AlN, N interstitial (N$_{\mathrm{i}}$), charge +2, spin 1/2, about C1 symmetry, nucleus: Al with 4 N at 1.86 to 1.90 Å, 4.46 Å from the atom with the most spin by HSE06 => quadrupole coupling eQVzz/h of ²⁷Al -4.17 MHz, field-gradient asymmetry η 0.38, net spin on the atom (in its Voronoi cell) 0.003 electrons, net s spin on the atom (in its PAW sphere) 0.001 electrons, net p spin on the atom (in its PAW sphere) 0.002 electrons, net d spin on the atom (in its PAW sphere) 0.001 electrons
monoclinic HfO2 [P21/c], Al on Hf's site next to N on O's site, charge -1, spin 1/2, on the O site with 3 Hf at a mean 2.08 Å, about C1 symmetry, nucleus: Al with 5 O at 1.85 to 2.12 Å and 1 N at 1.99 Å, part of the defect, 1.99 Å from the atom with the most spin by DD-PBE0 on HSE06 geometries (remark: this charge is never the stable one) => quadrupole coupling eQVzz/h of ²⁷Al 4.61 MHz, net spin on the atom (in its Voronoi cell) -0.004 electrons
alpha-Al$_2$O$_3$ [R$\bar{3}$c], In replacing Al (In$_{\mathrm{Al}}$), charge -1, spin 1/2, about C3 symmetry, nucleus: Al with 6 O at 1.85 to 1.99 Å, 4.84 Å from the atom with the most spin, mean of 3 alike by PBEsol on HSE06 geometries (remark: this charge is never the stable one) => quadrupole coupling eQVzz/h of ²⁷Al 2.30 MHz, net spin on the atom (in its Voronoi cell) 0.003 electrons
GaN, Al-vacancy pair (Al$_{\mathrm{Ga}}$–V$_{\mathrm{Ga}}$), charge -1, spin 1, about C1 symmetry, nucleus: Al with 4 N at 1.80 to 1.92 Å, part of the defect, 3.87 Å from the atom with the most spin by r²SCAN on HSE06 geometries => quadrupole coupling eQVzz/h of ²⁷Al -8.02 MHz, net spin on the atom (in its Voronoi cell) -0.001 electrons
Si$_2$N$_2$O [Cmc2$_1$], Al-vacancy pair (Al$_{\mathrm{Si}}$–V$_{\mathrm{N}}$), charge +1, spin 1/2, about C1 symmetry, nucleus: Al with 1 O at 1.67 Å and 2 N at 1.78 Å, part of the defect, 3.67 Å from the atom with the most spin by DD-PBE0 on HSE06 geometries (remark: this charge is never the stable one; not fully relaxed) => quadrupole coupling eQVzz/h of ²⁷Al 30.9 MHz, net spin on the atom (in its Voronoi cell) 0.016 electrons
InGaZnO$_4$ [P2/m], Al-vacancy pair (Al$_{\mathrm{Ga}}$–V$_{\mathrm{Ga}}$), Ga and Zn ordered in rows, charge -2, spin 1/2, about Cs symmetry, nucleus: Al with 5 O at 1.81 to 1.91 Å, part of the defect, 1.83 Å from the atom with the most spin by HSE06 (remark: the sign means little, as η is near 1) => quadrupole coupling eQVzz/h of ²⁷Al 6.48 MHz, field-gradient asymmetry η 0.94
α-quartz SiO$_2$, Al-H pair (Al$_{\mathrm{Si}}$–H$_{\mathrm{i}}$), charge -1, spin 1/2, about C1 symmetry, nucleus: Al with 4 O at 1.72 to 1.73 Å, part of the defect, 2.44 Å from the atom with the most spin by DD-PBE0 on HSE06 geometries (remark: this charge is never the stable one) => quadrupole coupling eQVzz/h of ²⁷Al 2.32 MHz, net spin on the atom (in its Voronoi cell) -0.001 electrons
beta-Si$_3$N$_4$ [P6$_3$/m], Al replacing Si (Al$_{\mathrm{Si}}$), charge 0, spin 1/2, about Cs symmetry, nucleus: Al with 4 N at 1.81 to 1.91 Å, part of the defect, 1.91 Å from the atom with the most spin by PBEsol on HSE06 geometries => quadrupole coupling eQVzz/h of ²⁷Al 6.18 MHz, net spin on the atom (in its Voronoi cell) -0.001 electrons
ZnO, Al-vacancy pair (Al$_{\mathrm{Zn}}$–V$_{\mathrm{Zn}}$), charge +1, spin 1, about Cs symmetry, nucleus: Al with 4 O at 1.73 to 1.81 Å, part of the defect, 4.8 Å from the atom with the most spin by HSE06 => quadrupole coupling eQVzz/h of ²⁷Al -5.71 MHz, field-gradient asymmetry η 0.46, net spin on the atom (in its Voronoi cell) 0.000 electrons